Simulation summary

## pair of bare W(110) and, as its reference, amorphous SiO2 with 4.1 OH/nm², initial uptake of tetraisopropoxohafnium after the inhibitor bis(dimethylamino)dimethylsilane (100 Pa; a layer with a one-molecule gap in each cell wherever it stays), precursor pressure at the surface 10 Pa
transition-state theory on rev-vdW-DF2//r²SCAN+rVV10 (no better than guessing on published processes) results
remark: this method missed its lab check on sticking probabilities; first steps on ideal surfaces, not a film's selectivity; one patch of a glass that a learned potential made; the slab has a lower form; this approach missed its lab check on selectivity; uptake on SiO2 may be too high; uptake on W(110) may be too high
base-10 logarithm of the uptake rate on W(110) relative to SiO2 at 150 °C: 0.2
base-10 logarithm of the uptake rate on W(110) relative to SiO2 at 250 °C: 1.4